Q: What does r2SCAN+rVV10 give for the reaction O-H* + O-ZnMe* → (O)2Zn* + CH4 (later ligand exchange; following O-H* + ZnMe2 → O-ZnMe* + CH4; the grafted Zn is bonded to one O and one OH of the surface) on hydroxylated wurtzite ZnO(0001), with 5.6 bridging OH per nm² (periodic cell with a 1.08 nm² cross section) (remark: may be largely strain; the polar slab has an unscreened field)?
A: The product bond length r(Zn–O) for the newly formed bond is 1.91 Å.